PBEsol run on NaLiTiTeO6 (R3) finished: elastic Debye temperature = 412.9 K
MS2 run on HfMoTaW (No. 216) finished: volume = 17 Å³/atom
r2SCAN+rVV10 run on plumbous oxide (No. 62), -2% biaxial strain parallel to (100) finished: energy relative to the unstrained cell = 3.814 meV/atom, mean in-plane stress, positive in tension = -1.698 GPa
optB86b-vdW run on S7SeSn2Ta2 (No. 156) finished: density of states within about 0.4 eV of the Fermi level = 0.319 states/eV per atom
MACE-MPA-0+D3(BJ) (machine-learned potential) run on trimagnesium dinitride (No. 167) finished: volume = 12 Å³/atom
r2SCAN+D3(BJ)-ATM run on GeMgO4Zn (No. 74) finished: calculated band gap = 2.8 eV
optB86b-vdW run on PdAgNiSn2 (P3m1) finished: volume = 18 Å³/atom
r2SCAN run on rhombohedral KIO3 (R3m) finished: lowest optical phonon at the zone centre (negative if imaginary) = 86.01 cm⁻¹